Compound, Case, Method, E_vac − E_VBM [eV], experimental value
rock-salt AgCl, "(001) surface, 16.3 Å film", GGA-PBEsol, 5.4, AgCl (Fm-3m): ionisation energy = 6 eV (photoemission threshold)